PBEsol predicts that Li2CuVS4 (P-42m) has a G_Hill of 8.57 GPa, a Young's modulus (Voigt–Reuss–Hill average) of 22.26 GPa, a highest Γ-point phonon frequency of the simulation cell of 495.8 cm-1, a VRH Poisson's ratio of 0.298, a polycrystalline longitudinal sound velocity of 3.615 km s⁻¹ and a v_t (polycrystal) of 1.938 km s⁻¹.